Computed values

Mo2PtS8Ti [P3m1, trigonal]
functional: r2SCAN+rVV10
remark: doubtful
electronic DOS in a window of about ±0.4 eV centered on the Fermi energy: 0.301 states/eV per atom